When thermal ALD of Rh on the Rh(211) surface from cyclopentadienylrhodium dicarbonyl and O2 (doses: 10 Pa for 2 s then 100 Pa for 10 s, with 5 s purges) is calculated with a mean-field microkinetic model on RPBE//rev-vdW-DF2 (worse than guessing on published processes) (remark: this model missed its lab check; every site acts as a step edge in the model; the precursor already loosens a ligand as it lands; the model has no sink for the precursor's carbon, so any that stays limits growth; crowding rests on a rough rule; saturation is unsure, as dense layers rebuild the surface; no growth of Rh, with solid C favoured; that may be false, as this functional puts deposition too far uphill), the net GPC (Rh, 100 °C) is 0.016 atoms/nm².